First-principles data

* Cu-Sc-Al compound Cu2ScAl (Fm-3m): LAK (remark: not checked against measurements) specific Sharvin conductance, (001) plane 0.548 ×10¹⁵ S/m², specific Sharvin conductance, (110) plane 0.573 ×10¹⁵ S/m², specific Sharvin conductance, (111) plane 0.611 ×10¹⁵ S/m², ballistic conductance per area, mean over all planes 0.582 ×10¹⁵ S/m²
* rock-salt TaC (Fm-3m): PBEsol (remark: not checked against measurements) specific Sharvin conductance, (001) plane 0.952 ×10¹⁵ S/m², specific Sharvin conductance, (110) plane 1.09 ×10¹⁵ S/m², specific Sharvin conductance, (111) plane 1.15 ×10¹⁵ S/m², ballistic conductance per area, mean over all planes 1.08 ×10¹⁵ S/m²
* SrCu2Si2 (I4/mmm): HSE06 (remark: not checked against measurements) specific Sharvin conductance, (001) plane 0.667 ×10¹⁵ S/m², specific Sharvin conductance, (100) plane 0.568 ×10¹⁵ S/m², specific Sharvin conductance, (110) plane 0.553 ×10¹⁵ S/m², specific Sharvin conductance, (101) plane 0.587 ×10¹⁵ S/m², specific Sharvin conductance, (111) plane 0.564 ×10¹⁵ S/m², ballistic conductance per area, mean over all planes 0.601 ×10¹⁵ S/m²
* lithium rhodium hydride (Li4RhH4) (I4/m), after r2SCAN structural relaxation: HSE06 specific Sharvin conductance, (001) plane 0.422 ×10¹⁵ S/m², specific Sharvin conductance, (100) plane 0.299 ×10¹⁵ S/m², specific Sharvin conductance, (110) plane 0.294 ×10¹⁵ S/m², specific Sharvin conductance, (101) plane 0.411 ×10¹⁵ S/m², specific Sharvin conductance, (111) plane 0.394 ×10¹⁵ S/m²
* calcium nickel germanide (CaNi2Ge2) (I4/mmm): TASK (remark: not checked against measurements) specific Sharvin conductance, (001) plane 0.614 ×10¹⁵ S/m², specific Sharvin conductance, (100) plane 0.797 ×10¹⁵ S/m², specific Sharvin conductance, (110) plane 0.773 ×10¹⁵ S/m², specific Sharvin conductance, (101) plane 0.797 ×10¹⁵ S/m², specific Sharvin conductance, (111) plane 0.781 ×10¹⁵ S/m², ballistic conductance per area, mean over all planes 0.758 ×10¹⁵ S/m²
* tungsten cobalt phosphide (WCoP) (Pnma), r²SCAN meta-GGA geometry, axes labelled c, a, b from longest to shortest: r2SCAN specific Sharvin conductance, (111) plane 0.380 ×10¹⁵ S/m²
* Hf-Ni compound Hf9Ni11 (I4/m), after r2SCAN structural relaxation: PBEsol specific Sharvin conductance, (001) plane 0.320 ×10¹⁵ S/m², specific Sharvin conductance, (100) plane 0.338 ×10¹⁵ S/m², specific Sharvin conductance, (110) plane 0.338 ×10¹⁵ S/m², specific Sharvin conductance, (101) plane 0.335 ×10¹⁵ S/m², specific Sharvin conductance, (111) plane 0.338 ×10¹⁵ S/m²
* platinum germanide (Pt3Ge) (I4/mcm), after r2SCAN structural relaxation: r²SCAN + spin-orbit coupling (remark: the lattice has imaginary phonons at 295 K in one or more functionals) specific Sharvin conductance, (001) plane 0.0990 ×10¹⁵ S/m², specific Sharvin conductance, (100) plane 0.0909 ×10¹⁵ S/m², specific Sharvin conductance, (110) plane 0.0838 ×10¹⁵ S/m², specific Sharvin conductance, (101) plane 0.0925 ×10¹⁵ S/m², specific Sharvin conductance, (111) plane 0.0895 ×10¹⁵ S/m²
* sodium zinc antimonide (NaZnSb) (P4/nmm), after r2SCAN structural relaxation: PBEsol (remark: it has a gap, or nearly one, in some functional, so may be no metal) specific Sharvin conductance, (001) plane 0.0288 ×10¹⁵ S/m², specific Sharvin conductance, (100) plane 0.100 ×10¹⁵ S/m², specific Sharvin conductance, (110) plane 0.109 ×10¹⁵ S/m², specific Sharvin conductance, (101) plane 0.0908 ×10¹⁵ S/m², specific Sharvin conductance, (111) plane 0.101 ×10¹⁵ S/m²
* C15 LuRh2 (Fd-3m), after r2SCAN structural relaxation: r2SCAN specific Sharvin conductance, (001) plane 0.492 ×10¹⁵ S/m², specific Sharvin conductance, (110) plane 0.493 ×10¹⁵ S/m², specific Sharvin conductance, (111) plane 0.479 ×10¹⁵ S/m²
* yttrium rhodium germanide (Y2Rh3Ge) (R-3m): r²SCAN + spin-orbit coupling (remark: not checked against measurements) specific Sharvin conductance, (0001) plane 0.750 ×10¹⁵ S/m², specific Sharvin conductance, (10-10) plane 0.434 ×10¹⁵ S/m², specific Sharvin conductance, (11-20) plane 0.419 ×10¹⁵ S/m², specific Sharvin conductance, (10-11) plane 0.493 ×10¹⁵ S/m², ballistic conductance per area, mean over all planes 0.552 ×10¹⁵ S/m²
* CuSe (Cmcm), r2SCAN structure, axes a < b < c: LAK specific Sharvin conductance, (001) plane 0.129 ×10¹⁵ S/m², specific Sharvin conductance, (100) plane 0.398 ×10¹⁵ S/m², specific Sharvin conductance, (010) plane 0.368 ×10¹⁵ S/m², specific Sharvin conductance, (110) plane 0.383 ×10¹⁵ S/m², specific Sharvin conductance, (101) plane 0.389 ×10¹⁵ S/m², specific Sharvin conductance, (011) plane 0.343 ×10¹⁵ S/m²
* B27 TiSi, r2SCAN-relaxed structure, b < c < a: HSE06 specific Sharvin conductance, (111) plane 0.220 ×10¹⁵ S/m²
* MnP-type RhSi, r²SCAN meta-GGA geometry, axes labelled c, a, b from longest to shortest: LAK specific Sharvin conductance, (111) plane 0.311 ×10¹⁵ S/m²
* TiPdGe (P-62m), r2SCAN structure: r2SCAN specific Sharvin conductance, (0001) plane 0.159 ×10¹⁵ S/m², specific Sharvin conductance, (10-10) plane 0.120 ×10¹⁵ S/m², specific Sharvin conductance, (11-20) plane 0.123 ×10¹⁵ S/m², specific Sharvin conductance, (10-11) plane 0.153 ×10¹⁵ S/m²
* Y4Co3Ga16 (P4/mmm), r2SCAN structure: PBEsol specific Sharvin conductance, (001) plane 0.107 ×10¹⁵ S/m², specific Sharvin conductance, (100) plane 0.232 ×10¹⁵ S/m², specific Sharvin conductance, (110) plane 0.224 ×10¹⁵ S/m², specific Sharvin conductance, (101) plane 0.214 ×10¹⁵ S/m², specific Sharvin conductance, (111) plane 0.213 ×10¹⁵ S/m²
* Ti5Si3 (P63/mcm), r2SCAN structure: HSE06 specific Sharvin conductance, (0001) plane 0.368 ×10¹⁵ S/m², specific Sharvin conductance, (10-10) plane 0.261 ×10¹⁵ S/m², specific Sharvin conductance, (11-20) plane 0.260 ×10¹⁵ S/m², specific Sharvin conductance, (10-11) plane 0.348 ×10¹⁵ S/m²
* niobium nickel phosphide (NbNiP) (Pnma), r²SCAN meta-GGA geometry, axes labelled c, a, b from longest to shortest: PBEsol specific Sharvin conductance, (111) plane 0.193 ×10¹⁵ S/m²
* FeSi-type ZrSb, after r2SCAN structural relaxation: r²SCAN + spin-orbit coupling specific Sharvin conductance, (001) plane 0.389 ×10¹⁵ S/m², specific Sharvin conductance, (110) plane 0.379 ×10¹⁵ S/m², specific Sharvin conductance, (111) plane 0.392 ×10¹⁵ S/m²
* Au-Al compound Au2Al (Pnma), r²SCAN meta-GGA geometry, axes labelled c, a, b from longest to shortest: HSE06 specific Sharvin conductance, (001) plane 0.386 ×10¹⁵ S/m², specific Sharvin conductance, (100) plane 0.525 ×10¹⁵ S/m², specific Sharvin conductance, (010) plane 0.601 ×10¹⁵ S/m², specific Sharvin conductance, (110) plane 0.573 ×10¹⁵ S/m², specific Sharvin conductance, (101) plane 0.480 ×10¹⁵ S/m², specific Sharvin conductance, (011) plane 0.577 ×10¹⁵ S/m²
* barium palladium boride (BaPd4B) (Pnma), r²SCAN meta-GGA geometry, axes labelled c, a, b from longest to shortest: r²SCAN + spin-orbit coupling specific Sharvin conductance, (001) plane 0.153 ×10¹⁵ S/m², specific Sharvin conductance, (100) plane 0.329 ×10¹⁵ S/m², specific Sharvin conductance, (010) plane 0.226 ×10¹⁵ S/m², specific Sharvin conductance, (110) plane 0.271 ×10¹⁵ S/m², specific Sharvin conductance, (101) plane 0.300 ×10¹⁵ S/m², specific Sharvin conductance, (011) plane 0.218 ×10¹⁵ S/m²
* Li-Pd-Tl compound LiPd2Tl (I4/mmm), after r2SCAN structural relaxation: r²SCAN + spin-orbit coupling specific Sharvin conductance, (001) plane 0.828 ×10¹⁵ S/m², specific Sharvin conductance, (100) plane 0.447 ×10¹⁵ S/m², specific Sharvin conductance, (110) plane 0.512 ×10¹⁵ S/m², specific Sharvin conductance, (101) plane 0.570 ×10¹⁵ S/m², specific Sharvin conductance, (111) plane 0.542 ×10¹⁵ S/m²
* In-Bi compound In2Bi (P63/mmc), after r2SCAN structural relaxation: r²SCAN + spin-orbit coupling (remark: without dispersion, so weakly bound layers or chains may lie too far apart) specific Sharvin conductance, (0001) plane 0.481 ×10¹⁵ S/m², specific Sharvin conductance, (10-10) plane 0.445 ×10¹⁵ S/m², specific Sharvin conductance, (11-20) plane 0.464 ×10¹⁵ S/m², specific Sharvin conductance, (10-11) plane 0.488 ×10¹⁵ S/m²
* hafnium nickel silicide (HfNiSi) (Pnma), r²SCAN meta-GGA geometry, axes labelled c, a, b from longest to shortest: r2SCAN specific Sharvin conductance, (001) plane 0.0632 ×10¹⁵ S/m², specific Sharvin conductance, (100) plane 0.0556 ×10¹⁵ S/m², specific Sharvin conductance, (010) plane 0.0745 ×10¹⁵ S/m², specific Sharvin conductance, (110) plane 0.0717 ×10¹⁵ S/m², specific Sharvin conductance, (101) plane 0.0630 ×10¹⁵ S/m², specific Sharvin conductance, (011) plane 0.0727 ×10¹⁵ S/m²